## Ca6SeTe5 (C2/m, No. 12)
hybrid DFT (HSE06) results
atomic volume: 31.4 Å3/atom

## MgSc2In (Fm-3m, No. 225), neutral Mg_Sc defect, vs. pure elements, 32 atoms/cell
DFT (LDA) results
remark: doubtful: it includes the strain energy of another functional's geometry
formation energy: 0.52 eV

## MnFeCo3PtNi2 (P2/m)
DFT (r2SCAN) results
polycrystalline Poisson's ratio ν (Hill average): 0.325
polycrystalline longitudinal elastic wave velocity vl: 5.330 km/s
polycrystalline transverse sound velocity: 2.712 km/s
elastic-constant Debye temperature TD: 396.3 K

## PtS (P42/m), Si substituting for S, 6.25% Si
hybrid DFT (HSE06) results
lattice constant a: 6.417 angstrom
cell parameter along the c axis: 6.658 angstrom
⟨d⟩ from the doped site to its 4 NNs: 2.367 angstrom
lattice volume change on a per-atom basis: 0.416 %

## SrMgPt2Sn (I-4m2, No. 119)
DFT (LDA) results
N(E) within ~0.2 eV of EF: 0.453 states/eV per atom

## InGa3PAs3 (P3m1, No. 156), Te_P defect, substitution level 1/4
MACE-MPA-0 (machine-learned potential) results
substitutional energy: -0.10 eV

## Cr4GeSe8 (F-43m)
DFT (LDA) results
N(E) within ~0.4 eV of EF: 0.342 states/eV per atom
spin polarisation in the vicinity of the Fermi level: 67.92 %
maximum spin magnetic moment on a single atom: 3.199 Bohr magnetons

## HgZn2SSe2 (P3m1, No. 156), Li_Hg defect, substitution level 1/4
DFT (PBEsol) results
substitutional energy: -1.45 eV

## (1 0 0)-oriented Mo3IrPt2 surface (P2/m, No. 10), slab thickness = 9.7 Å
r2SCAN+D3(BJ) results
E_surf: 3.10 J m-2

## FrCs3H4O4 (P1)
hybrid DFT (HSE06) results
elastic-constant Debye temperature TD: 136.2 K

## Ca3Ag2Zn (P4/mmm, No. 123)
N12 results
N(E) within ~0.4 eV of EF: 0.695 states/eV per atom

## RbKAuBr4 (Pmmm, No. 47)
WC results
N(E) within ~0.4 eV of EF: 0.296 states/eV per atom